{"compound": "Ce-doped Zn₂SnO₄ (P₄₁₂₂) with 3.12% of the Zn sites substituted (7.7×10²⁰ cm⁻³)", "system": "ordered array of neutral impurities, 4 nearest-neighbor O, pure host's r2SCAN lattice, spin-orbit coupling neglected", "method": "LAK on r2SCAN geometries", "remark": "not checked against measurements; the relaxation didn't fully converge", "mean energy of the minority-spin Ce f level in the conduction band (above the valence band edge) [eV]": 5.26, "bottom of the minority-spin Ce f level in the conduction band (above the valence band edge) [eV]": 4.91, "top of the minority-spin Ce f level in the conduction band (above the valence band edge) [eV]": 5.44, "filling of the minority-spin Ce f level in the conduction band [%]": 0.0, "share on Ce of the minority-spin Ce f level in the conduction band [%]": 86}